First-principles data

* otherwise clean GaAs(001)-β2(2×4) surface, reaction SH* → S* + H* (decomposition of an adsorbed fragment; the group's H moves to a surface As atom that is three or more bonds from its site, and its S atom bonds to a surface Ga atom that is two bonds from its site) at a threefold atom at the trench's edge and the dimer atom that it bears (Ga-SH and As-H), surface cell area 2.55 nm²: transition-state theory on ωB97M-V//r²SCAN+rVV10 (remark: r2SCAN+rVV10 missed its lab check on barriers) log₁₀ of the first-order rate constant for barrier crossing at 400 °C, in s⁻¹ 2.8, log₁₀ of the first-order rate constant for barrier crossing at 550 °C, in s⁻¹ 4.4, log₁₀ of the first-order rate constant for barrier crossing at 700 °C, in s⁻¹ 5.5
* Pd2Al3 (No. 164), freestanding 0.44-nm-diameter nanowire oriented along the [10-10] direction, 7 atoms per unit cell, composition Al4Pd3: PBEsol on rescaled r²SCAN geometries (remark: not checked against measurements; partly reconstructed from the ideal cut; run without spin, though it may be magnetic) energy ΔE above the bulk crystal at T = 0 K with Pd metal as the reservoir for atoms in excess of stoichiometry 1.470 eV/atom, nominal-area surface energy γ (0 K, excess atoms at the chemical potential of bulk Pd metal) 1.64 J/m2
* fluorinated α-Al2O3(0001) with 10.2 F/nm², ligand transfer F* + Zn(CH3)2 → CH3* + ZnF(CH3), which hands CH3 to a top Al atom (originally bonded to 2 O and 2 F), surface unit cell of 1.37 nm²: r²SCAN+rVV10 (remark: this method missed its lab check on barriers; the starting site has a lower form) ΔE‡ relative to the adsorbed state 0.10 eV, saddle-point energy relative to the separated reactants -0.59 eV, Ea,rev (from the adsorbed products) 0.05 eV
* F⁻ attack with NH4⁺ on the Ge-Ge bond of Ge(OH)3-GeH3 in aqueous solution (germanium cluster model), explicit solvation by 3 extra waters, 1 molar etchant in preassociated form, associative channel: r²SCAN-D4/SMD//B3LYP-D4 (remark: this method missed its lab check; the change with temperature is unreliable; ωB97M-V's barriers for Ge and SiGe are far above those from measured etch rates) lg(k/s⁻¹) per bond from Eyring theory at 80 °C and c(preassociated etchant) = 1 mol/L -6.7
* Rh(CH2CHCHCH2)Cp adsorbed on Rh(111) precovered with 7.6 CO per nm², 1.57 nm² surface supercell: rev-vdW-DF2 total net Bader charge summed over the adsorbate atoms 0.66 e, work function shift upon adsorption -1.08 eV, maximum harmonic vibrational wavenumber of the adsorbate 3173 cm-1
* beta-Si3N4 (P63/m), C on Si's site next to Ti on Si's site, net spin 1 μB at charge -1 and 0 μB at charge -2, in a metastable form at charge -2: HISS (remark: it has rearranged away from the named sites; a lower electronic state was found; one vibration describes it poorly; such values missed their lab check) mean number of phonons emitted (Huang–Rhys factor) on relaxing in charge state -1 from the charge -2 geometry 60, effective harmonic phonon energy of the q = -1 potential energy curve in the -1/-2 configuration coordinate diagram 36 meV, mean number of phonons emitted (Huang–Rhys factor) on relaxing in charge state -2 from the charge -1 geometry 39, effective harmonic phonon energy of the q = -2 potential energy curve in the -1/-2 configuration coordinate diagram 38 meV, emission linewidth at 0 K for hole capture by the -2 charge state 0.58 eV
* the gas-phase dissociative electron attachment e⁻ + NiF(iPr-amd) → NiF⁻ + iPr-amd, iPr-amd: N,N'-diisopropylacetamidinato: B2GP-PLYP-D3(BJ)//ωB97X-D3(BJ) (remark: not checked against measurements; a ground state's spin is unsure) thermodynamic threshold energy at 0 K 2.72 eV
* wurtzite aluminum nitride (No. 186), Al-site Hf complexed with Al-site Zr, charge 0, spin 1, about Cs symmetry, nucleus: Hf with 5 N at 2.05 to 2.88 Å, part of the defect, 2.84 Å from the atom with the most spin: HSE06 (remark: the ground state is unsure) spin density integrated over the atom's Voronoi cell 0.477 electrons, atomic s spin population ρs (PAW sphere) 0.003 electrons, PAW-sphere p spin population of the atom 0.016 electrons, Nd↑ − Nd↓ in the atom's PAW sphere 0.314 electrons
* niobium disilicide (No. 180), Si vacancy (V_Si) diffusion, self-diffusion, element-rich limits from the pure elements or the onset of spontaneous vacancy formation, other compounds neglected: PBEsol on r²SCAN geometries (remark: the same calculation in r2SCAN missed its lab check; diffusion in real samples may be far faster) Nb-rich activation energy for diffusion via equilibrium vacancies 2.46 eV, Si-rich activation energy for diffusion via equilibrium vacancies 3.44 eV
* AlGaSe2Te monolayer (α-In2Se3 type, Se-Al-Te-Ga-Se bottom to top), AbBaC-stacked polar form on the polar form's lattice, the polar form being the one with its fourfold metal below: r²SCAN+rVV10 (remark: not checked against measurements; rough, as the gap is nearly or fully closed; the gap closes away from the polar form, so it's sensitive to the k-mesh; the polar form is unstable) relative energy with respect to the polar structure -19.03 meV per 5-atom cell
* reactant complex of the gas-phase ligand exchange NiH(tmeda)Cl + BH3 → NiH2(tmeda) + BH2Cl, triplet; tmeda: tetramethylethylenediamine: ωB97X-V d(Ni–B) of the additional bond between the reactants 2.02 Å, Ni-B Mayer bond order (extra bond between the reactants) 0.51, d(Ni–H) of the additional bond between the reactants 1.94 Å, Ni-H Mayer bond order (extra bond between the reactants) 0.19, d(H–B) of the additional bond between the reactants 1.27 Å, H-B Mayer bond order (extra bond between the reactants) 0.72
* the gas-phase ligand exchange Ti(CH3)Cl3 + AlI3 → TiCl3I + Al(CH3)I2: r²SCAN-D4//ωB97X-D3(BJ) (remark: not checked against measurements) reaction enthalpy ΔHr (298 K) -23.5 kJ/mol
* C diffusion along the (21-31) twin boundary in hcp Ru: RPBE (remark: the same calculation in r2SCAN missed its lab check) solute segregation energy from the preferred site in bulk ruthenium (negative for binding) -1.26 eV
* bare amorphous InGaZnO4, etch step NF3(g) → F (on 2 Zn) + NF2 (on 1 O) (NF3 breaking its N-F bond), 1.16 nm² cell: r²SCAN+rVV10 (remark: one patch of a glass that a learned potential made) change in the slab's outward dipole per simulation cell from the unreacted surface to the products before desorption -0.07 e Å
* hydroxylated (-111) face of monoclinic-phase HfO2 with singly coordinated OH at 2.3 nm⁻² and bridging OH at 2.3 nm⁻², band of the bend of OH bonded to two Hf (the lower in wavenumber of 2 such; one mode per cell) at the reacting site before the step O-H* + Ru(EtCp)(dmpd) → O-Ru(EtCp)* + Hdmpd (dmpd = 2,4-dimethylpentadienyl), 1.3 nm² supercell: PBEsol (remark: not checked against measurements) infrared intensity per cell for polarization perpendicular to the surface 25 km/mol
* formation of Al(N(CH3)2)2Cl* and Ti(CH3)Cl2* from Al(N(CH3)2)2* and Ti(CH3)Cl3* on the Al termination of Al3Ti(110): rev-vdW-DF2 stretched Ti-Cl bond length in the TS geometry (bond breaking) 2.50 Å, Al-Cl bond length in the transition state (forming bond) 3.02 Å, ν‡ (magnitude of the imaginary frequency, fixed slab) 55 cm-1, E_ZPE(TS) − E_ZPE(IS) 0.00 eV